{"compound": "Ag2CuTaTe4", "space_group": "P-42m", "method": "r2SCAN meta-GGA", "powder d_eff [pm/V]": 9.05, "maximum second-order NLO coefficient d for co-polarized fundamental and SH waves [pm/V]": 12.4, "Miller's rule coefficient Δ [pm/V]": 0.034}
{"compound": "SnSiSe4", "space_group": "P-42c", "method": "r2SCAN with spin–orbit coupling", "remark": "The undoped crystal's own electrons and holes change the coefficient by 10 μV/K or more up to 10¹⁸ per cm³ at 600 K and up to 10¹⁹ at 900 K, and the second set's often at heavier doping and lower temperature too. Those values, of which some even have their sign reversed, hang on the gap, and on giving electrons and holes the same relaxation time. r2SCAN usually makes a gap too narrow. HSE06 gives these bands a gap of 1.21 eV", "relaxation-time-normalized electrical conductivity of the undoped crystal parallel to the a axis at 600 K [×10¹⁸ per Ω m s]": 0.0095, "relaxation-time-normalized electrical conductivity of the undoped crystal parallel to the a axis at 900 K [×10¹⁸ per Ω m s]": 0.16, "σcc/τ at zero doping and T = 600 K [×10¹⁸ per Ω m s]": 0.010, "σcc/τ at zero doping and T = 900 K [×10¹⁸ per Ω m s]": 0.17}